Simulation summary

According to PW91, In2 S3 (0001) (R-3c) (8.7 Å slab) has an EA of 5.0 eV.
At the DFT (PBEsol) level, ordered Sc0.6In0.4N (110) (I4/mmm) (6.8 Å slab) shows an EA of 3.4 eV.